SrZrO3 (perovskite, 8 f.u.) with Zn-for-Zr substitution (×1) and O vacancy (×1), lowest arrangement found, stress-free, space group P1, pseudocubic axes a ≤ b ≤ c
functional: PBEsol on r²SCAN+rVV10 geometries
remark: not checked against measurements
average Born effective charge of Zn along the a axis: 1.54 e
mean Born charge of zinc in the b direction: 2.83 e
mean Z*_cc(Zn): 2.85 e
average Born effective charge of O along the a axis: -2.62 e
mean Born charge of oxygen in the b direction: -2.72 e
mean Z*_cc(O): -2.73 e